DFT results

An isolated sheet of Se2 V1 (P-3m1, no. 164) (4 layers) was studied in vdW-DF-cx (remark: not the ground state), where its net magnetic moment μ equals 0.03 Bohr magnetons per atom.

Within revPBE, a Co1 Cu1 Pt2(110) slab (Pmmm, no. 47) (8.6 Å film) is found to have a net magnetic moment μ of 0.65 Bohr magnetons per atom.

Within r2SCAN+rVV10, Cr2 S4 Ti1 (C2/m, no. 12) is found to have a net magnetic moment μ of 0.91 Bohr magnetons per atom.

Within HSE, K1 Se2 Ti1 (R3m, no. 160) is found to have a net magnetic moment μ of 0.25 Bohr magnetons per atom.

Within LDA, a Ni1 Pd1(001) slab (C2/m, no. 12) (8.6 Å film) is found to have a net magnetic moment μ of 0.52 Bohr magnetons per atom.

A (0001) thin film of Co (about 12 Å thick, with Ru for the outermost Co) was studied in GGA-PBEsol, where its net magnetic moment μ equals 0.92 Bohr magnetons per atom.

In2NbVO6 (R-3) was studied in revTPSS, where its net magnetic moment μ equals 0.18 Bohr magnetons per atom.

Within r²SCAN, FeRhSi (P-62m) is found to have a net magnetic moment μ of 0.98 Bohr magnetons per atom.